Computed values

We ran DFT (r2SCAN) on Ta3Nb3Sn2 (Pmm2) and found that its spectral reflectance R(λ) at 450 nm is 52 %, its spectral reflectance R(λ) at 550 nm is 55 %, its spectral reflectance R(λ) at 633 nm is 56 % and its spectral reflectance R(λ) at 650 nm is 56 %.
When Nb5AlSb2 (I4/mcm) is calculated with DFT (r2SCAN), the spectral reflectance R(λ) at 450 nm is 51 %, the spectral reflectance R(λ) at 550 nm is 55 %, the spectral reflectance R(λ) at 633 nm is 56 % and the spectral reflectance R(λ) at 650 nm is 57 %.